Calculations on the reaction [C4H9S]* + AlH3(NMe3) → H* + [C4H9S]AlH2(NMe3) (AlH3(NMe3) = trihydrido(trimethylamine)aluminium) at a full inhibitor layer of butanethiol (bound by BuSH → C4H9S* + ½ H2; 5.6 per nm²) on clean (100) surface of TiN (supercell area of 1.78 nm²) with r2SCAN+rVV10 (remark: not checked against measurements; a higher saddle may lie on the way; from a constrained structure, not a true saddle; the reference layer relaxed to a lower form; the top is only an upper limit; the top may be a constrained point on the way into the layer) yield a transition-state energy (relative to the separated reactants) of 1.43 eV.

Calculations on bis(N,N'-diisopropylacetamidinato)cobalt adsorbed on a full inhibitor layer of (dimethylamino)trimethylsilane (bound by SiMe3(NMe2) + H* → SiC3H9* + C2H7N; 2.8 per nm²), less one molecule per cell, on amorphous SiO2 with 4.1 OH per nm² (1.45 nm² cell) with r2SCAN+rVV10 (remark: not checked against measurements; one patch of a glass that a learned potential made; the slab has a lower form) yield a molecular adsorption energy (negative if bound) of -0.82 eV.

With rev-vdW-DF2//r2SCAN+rVV10, we obtain for the reaction TiI4 → TiI3* + I* at a full inhibitor layer of aniline (bound by aniline → C6H6N* + ½ H2; 1.9 per nm²) on clean Ru(0001) surface (supercell area of 1.57 nm²) (remark: not checked against measurements; from a constrained structure, not a true saddle; other bonds change too; the inhibitors move aside, over an unknown barrier) a transition-state energy (relative to the separated reactants) of -4.18 eV.

With optB88-vdW//r2SCAN+rVV10, we obtain for the reaction [C6H6N]* + MoF6 → F* + [C6H6N]MoF5* at a full inhibitor layer of aniline (bound by aniline → C6H6N* + ½ H2; 2.7 per nm²) on bare W(110) (1.48 nm² cell) (remark: not checked against measurements; an unconfirmed saddle) a transition-state energy (relative to the separated reactants) of -1.09 eV and an activation barrier (from the adsorbed state) of 1.05 eV.

With transition-state theory on ωB97M-V//r2SCAN+rVV10, we obtain for H2 adsorbed on amorphous HfO2 with 6.7 OH sites per square nanometer on which Ru(PhEt)(Et-chd) has chemisorbed by Ru-O bond formation and H transfer from surface O-H to the Et-chd ligand (A = 1.19 nm², P = 10 Pa) (remark: not checked against measurements; one patch of a glass that a learned potential made; the precursor's own reaction is doubtful) a log10 of the equilibrium fractional coverage by the intact molecule, ignoring reactions (250 °C) of -7.4.

Calculations on bis(ethylcyclopentadienyl)ruthenium adsorbed on a full inhibitor layer of aniline (bound by aniline + OH* → C6H6N* + H2O; 3.8 per nm²), less one molecule per cell, on disordered RuO2 layer on Ru(0001), with 3.8 OH per nm² (a model of ruthenium's native oxide) (supercell area of 1.57 nm²) with r2SCAN+rVV10 (remark: not checked against measurements; one patch of a glass that a learned potential made) yield a molecular adsorption energy (negative if bound) of -1.28 eV.

Calculations on the reaction HfCp(OMe)3 → Hf(C5H5)(OMe)2* + OMe* (HfCp(OMe)3 = (cyclopentadienyl)trimethoxohafnium) at a full inhibitor layer of acetic acid (bound by AcOH → C2H3O2* + ½ H2; 6.7 per nm²) on clean Cu(111) surface (supercell area of 1.48 nm²) with r2SCAN+rVV10 (remark: an unconfirmed saddle; the inhibitors move aside, over an unknown barrier) yield a Bader charge of the reacting Cu atom at the transition state of 0.29 e, a Bader charge of the reacting Hf atom at the transition state of 2.59 e and a Bader charge of the reacting O atom at the transition state of -1.14 e.

Calculations on tetrakis(dimethylamido)hafnium adsorbed on a full inhibitor layer of bis(dimethylamino)dimethylsilane (bound by SiMe2(NMe2)2 + H* → SiC4H12N* + C2H7N; 2.0 per nm²), less one molecule per cell, on OH-terminated a-MoO3 (4.1 OH/nm²) as a model for molybdenum native oxide (supercell area of 1.46 nm²) with r2SCAN+rVV10 (remark: not checked against measurements; one patch of a glass that a learned potential made) yield a molecular adsorption energy (negative if bound) of -2.11 eV.

With transition-state theory on rev-vdW-DF2//r2SCAN+rVV10, we obtain for the reaction WOCl4 → WOCl3* + Cl* at a full inhibitor layer of aniline (bound by aniline + OH* → C6H6N* + H2O; 4.5 per nm²), less one molecule per cell, on amorphous Al2O3 with 7.2 OH per nm² (1.11 nm² cell, gas at 10 Pa) (remark: not checked against measurements; from a constrained structure, not a true saddle; one patch of a glass that a learned potential made; the slab has a lower form; with estimated vibrations) a log10 of the rate constant of the reaction from the adsorbed state in s⁻¹ (400 °C) of -4.3.

Calculations on tetrakis(dimethylamido)hafnium adsorbed on a full inhibitor layer of (3-aminopropyl)triethoxysilane (bound by APTES → SiC9H22NO3* + H*; 1.7 per nm²) on amorphous Si3N4 with 4.3 NH2 and 4.3 NH per 100 Å² of surface (supercell area of 1.16 nm²) with ωB97M-V//r2SCAN+rVV10 (remark: not checked against measurements; one patch of a glass that a learned potential made; the reference layer relaxed to a lower form; the slab has a lower form) yield a molecular adsorption energy (negative if bound) of -1.08 eV.

With transition-state theory on optB88-vdW//r2SCAN+rVV10, we obtain for 3-hexyne adsorbed on bare cubic TaN(100), distorted (supercell area of 1.54 nm²) (remark: not checked against measurements; a structure isn't fully relaxed; its electronic state is in doubt; the ideal slab's distortion is peculiar to this cell) a Arrhenius activation energy of molecular desorption (250 °C) of 2.18 eV, a log10 of the rate constant of molecular desorption in s⁻¹ (150 °C) of -7.8, a log10 of the rate constant of molecular desorption in s⁻¹ (250 °C) of -2.8, a log10 of the rate constant of molecular desorption in s⁻¹ (350 °C) of 0.6 and a log10 of the rate constant of molecular desorption in s⁻¹ (450 °C) of 3.0.

With r2SCAN+rVV10, we obtain for MoO2Cl2 adsorbed on a full inhibitor layer of butanethiol (bound by BuSH + OH* → C4H9S* + H2O; 5.5 per nm²), less one molecule per cell, on (0001)-oriented wurtzite ZnO with a hydroxyl-terminated surface carrying 5.6 bridged OH groups/nm² (supercell area of 1.44 nm²) (remark: not checked against measurements; it binds more strongly between the inhibitors; the polar slab has an unscreened field) a molecular adsorption energy (negative if bound) of -0.41 eV.